Simulation summary

Task: estimate the r²SCAN result for Ag7Te2Se2 (space group Cm).
Answer: formation energy per atom -0.1 eV per atom

Task: estimate the r²SCAN result for a neutral Ni vacancy in L11 NiCu (space group R-3m).
Answer: ΔM_tot per vacancy 0.10 μ_B

Q: What does r2SCAN+rVV10 give for KBa3Ga5Se10Cl2 (space group P1)?
A: The formation energy per atom is -1.5 eV per atom.

Task: estimate the r²SCAN result for the (411) surface of A-site-ordered perovskite SrCu3Ru4O12.
Answer: E_surf 1.5 J/m2

Task: estimate the r²SCAN result for He in an interstitial position (He_i) in Pt3Ge4 (space group No. 166).
Answer: He binding energy (one added atom) -1.04 eV, volume change on inserting one He atom 6.9 Å³ and He-induced change in net cell magnetic moment (one atom added) 0.00 μ_B

Task: estimate the r²SCAN result for the (0001) surface of Sr2Rh3Sn (space group R-3m).
Answer: E_surf 1.1 J/m2

Task: estimate the r2SCAN+U result for Na2MnCr2O6 (space group No. 63).
Answer: ρ 4.15 g/cm3 and energy relative to the most stable decomposition products 6 meV per atom

Q: What does r²SCAN give for the (102) surface of ordered In0.5Ga0.5Bi (space group No. 122) (remark: on (102), O next to Ga, H to Bi)?
A: The ΔE‡_diss(H2O*, r²SCAN) is 1.33 eV, the r2SCAN activation energy for H2O dissociation from the gas phase is 0.77 eV, the r2SCAN energy of H2O fragments coadsorbed on neighboring sites is 0.11 eV and the r2SCAN TS energy for H2O dissociation relative to the gas-phase molecule and clean surface is 0.765 eV.

Task: estimate the r²SCAN result for Ta3Ni7 (space group No. 2).
Answer: cell volume per atom 12 Å3/atom

Q: What does r2SCAN+rVV10 give for Cs2MgBr4 (space group No. 139)?
A: The rigidity modulus is 7 GPa and the Young's modulus E is 19 GPa.

Task: estimate the the study of a defect (r2SCAN, against HSE06's band edges, with one trapped carrier's self-interaction removed) result for Cl in an interstitial position (Cl_i) in ordered In0.75Al0.25P (space group No. 215).
Answer: defect formation energy for a midgap Fermi level, minimized over the allowed atomic chemical potentials 3.17 eV and interstitial E_f at EF = Eg/2 (elemental chemical potential) 1.29 eV

Task: estimate the r²SCAN result for FeAu (space group P4/mmm).
Answer: cell volume per atom 15 Å3/atom

Q: What does r²SCAN give for Zr3AgN (space group Cmcm)?
A: The cell volume per atom is 18 Å3/atom.

Task: estimate the r2SCAN, against HSE06's band edges result for a Se vacancy (V_Se) in Ag2Ga2Se3S (space group No. 5).
Answer: donor level below the CBM 1.10 eV, acceptor transition level relative to the valence band maximum 1.29 eV and deepest defect energy level (above the VBM or below the CBM, whichever is closer) 0.55 eV

Task: estimate the r²SCAN result for the (3-21) surface of LiSr3Zr4(AsO4)8 (space group No. 1) (remark: perhaps lowered by a distortion).
Answer: E_surf 0.6 J/m2

Task: estimate the r²SCAN result for interstitial Mg in ZnMoN2 (space group P63mc) (remark: with the framework broken).
Answer: Mg binding energy (one added atom) -3.44 eV

Task: estimate the band alignment in G0W0 (on r2SCAN's bands) result for the (110) surface of AcGaO3 (space group No. 221) (remark: about 1.2 eV less on a face of like energy).
Answer: G₀W₀ ionization energy (IE) of the lowest-energy facet 7.84 eV and EA (G0W0) 2.23 eV

Task: estimate the r2SCAN+rVV10 result for Na3GdI3Br3 (space group No. 146).
Answer: formation energy per atom -1.7 eV per atom

Task: estimate the r²SCAN result for Na2Cu4In3 (space group C2/m).
Answer: cell volume per atom 18 Å3/atom

Task: estimate the r²SCAN result for RuCuGa2 (space group No. 225).
Answer: formation energy per atom -0.1 eV per atom

Q: What does r²SCAN give for ScOsB2 (space group No. 62)?
A: The magnetic moment per atom is 0.0 μ_B/atom.

Task: estimate the r²SCAN result for Cu8Zn2Si (space group C2/m).
Answer: cell volume per atom 12 Å3/atom

Q: What does r²SCAN give for Ba3Al2Sn2 (space group No. 71)?
A: The magnetic moment per atom is 0.0 μ_B/atom.

Task: estimate the r2SCANh result for Ga17As7O42 (space group P1) (no spin).
Answer: formation energy per atom -1.8 eV per atom

Q: What does r²SCAN give for the (10-13) surface of YPd2Al (space group P63/mmc)?
A: The E_surf is 1.4 J/m2.

Task: estimate the r2SCAN+rVV10 result for the (111) surface of cubic double perovskite Ba2ZnWO6 (remark: may be polar).
Answer: E_surf 1.8 J/m2

Q: What does HSE give for CuGeSiAs3 (space group No. 8)?
A: The cell volume per atom is 21 Å3/atom.

Task: estimate the r2SCAN+rVV10 result for the (11-20) surface of InGe2SbTe5 (space group No. 156).
Answer: E_surf 0.5 J/m2

Q: What does band alignment (HSE06, as a correction to r2SCAN+rVV10) give for the (1110) surface of CdBe4Te5 (space group No. 119)?
A: The height of the HSE06 conduction band edge above the water reduction level at pH 7 is 1.03 eV, the HSE06 driving force for water oxidation at pH 7 is 0.06 eV and the min(HER margin, OER margin) at pH = 7 (HSE06, most stable surface) is 0.06 eV.

Q: What does r2SCAN+D4 give for YAl7C32N16H32Br24 (space group C2)?
A: The cell volume per atom is 16 Å3/atom.

Task: estimate the r²SCAN result for HfPt4Zn3 (space group No. 51).
Answer: ρ 15.80 g/cm3, energy relative to the most stable decomposition products 13 meV per atom, cohesive energy (E_coh) 4.98 eV per atom and electronic DOS g(EF) 0.22 per eV per atom

Task: estimate the r²SCAN result for Na7Ti16O32 (space group I-42m).
Answer: cell volume per atom 12 Å3/atom